transition structure for gas-phase silyl-group transfer between ReCl5 and SiHCl3 to form Re(SiCl3)Cl4 and HCl, triplet pathway by ωB97X-D3(BJ) → H···Cl separation in the nascent bond 1.58 Å, H–Cl Mayer bond order (forming bond) 0.40
SnCl2·CH3C(O)OH reactant complex preceding gas-phase protolysis to Sn(CH3C(O)O)Cl + HCl, S = 0 by ωB97X-D3(BJ) → separation of the hydrogen and chlorine atoms between which the reaction forms a bond 2.07 Å, H-Cl Mayer bond order (bond formed by the reaction) 0.16
product-complex minimum on the gas-phase potential energy surface for the protolysis WH2Cl4 + H2 → WH3Cl3 + HCl, S = 0 by ωB97X-V → separation of the hydrogen and chlorine atoms between which the reaction forms a bond 1.28 Å, H-Cl Mayer bond order (bond formed by the reaction) 0.97
activated complex in the gas-phase protolytic reaction between SiCl4 and CH3CH2OH that yields SiCl3OCH2CH3 and HCl, on the singlet potential energy surface by ωB97X-D3(BJ) → H···Cl separation in the nascent bond 1.68 Å, H–Cl Mayer bond order (forming bond) 0.40
transition structure for gas-phase silyl-group transfer between NiCl2 and SiH2Cl2 to form Ni(SiHCl2)Cl and HCl, triplet pathway by ωB97X-D3(BJ) → H···Cl separation in the nascent bond 1.47 Å, H–Cl Mayer bond order (forming bond) 0.54
activated complex in the gas-phase protolytic reaction between Ta(OH)Cl4 and H2O that yields Ta(OH)2Cl3 and HCl, on the singlet potential energy surface by ωB97X-D3(BJ) → H···Cl separation in the nascent bond 1.40 Å, H–Cl Mayer bond order (forming bond) 0.71
the reactant complex of the gas-phase protolysis Ta(NH2)Cl4 + NH3 → Ta(NH2)2Cl3 + HCl, singlet by ωB97X-D3(BJ) → separation of the hydrogen and chlorine atoms between which the reaction forms a bond 2.71 Å, H-Cl Mayer bond order (bond formed by the reaction) 0.00
the reactant complex of the gas-phase protolysis GeCl4 + HN(CH3)2 → GeCl3N(CH3)2 + HCl, singlet by ωB97X-D3(BJ) → separation of the hydrogen and chlorine atoms between which the reaction forms a bond 2.84 Å, H-Cl Mayer bond order (bond formed by the reaction) 0.00